Calculated properties

DFT-r2SCAN predicts that orthorhombic nickel monoboride (NiB) (Cmcm, #63) has a DOS within ~0.2 eV of E_F of 0.266 states/eV per atom, a mean Fermi speed of 5.114 10⁵ m/s, a G_H of 121.0 GPa, a VRH-averaged elastic modulus E of 316.8 GPa, a polycrystalline Poisson's ratio ν (Hill average) of 0.309 and a polycrystalline P-wave velocity of 7.740 km s⁻¹.
DFT (LDA) predicts that tetragonal AuYP2 (I-4m2, #119) has an average volume per atom of 19.0 Å^3/atom.
DFT-PBEsol predicts that hexagonal CdHOBr (P6_3mc, #186) (ε_biax = +4.5% in the (0001) plane, all other strains zero) has a static dielectric constant κ of 10.6.
Stillinger-Weber (force field) predicts that rhombohedral HgCd3S2Se2 (R3m, #160) (+2% (10-10) biaxial strain) has a softest optical mode frequency at q = 0 (negative if unstable) of 45.56 cm-1.
r²SCAN+SOC predicts that HfYB4 (Pmmm) has an average volume per atom of 10.9 Å^3/atom.
DFT-r2SCAN gives Lu5ScWO12 (P1) (on the lattice of YLu5WO12) a static dielectric constant κ of 28.3.
OFR2 gives orthorhombic InRu3Sc2 (Cmmm, #65) an average volume per atom of 16.1 Å^3/atom.
DFT-PBEsol gives cubic osmium disilicide (OsSi2) (Fm-3m, #225) (keeping the FeSi2 lattice) a softest optical mode frequency at q = 0 (negative if unstable) of 390.3 cm-1.
WC predicts that tetragonal BiAg3S4 (I-42m, #121) has a DOS within ~0.2 eV of E_F of 0.494 states/eV per atom.
DFT-r2SCAN predicts that tetragonal ZnLiPd6Pt4 (I4/mmm, #139) has a softest optical mode frequency at q = 0 (negative if unstable) of 58.62 cm-1.
DFT-PBEsol gives monoclinic GeSiCSn (Cc, #9) (10 GPa) a calculated band gap E_g of 0.00 eV.
r²SCAN+D3(BJ) gives monoclinic HfZrSe2Te2 (P2/m, #10) (keeping the ZrTiSe2Te2 lattice) a calculated band gap E_g of 0.00 eV.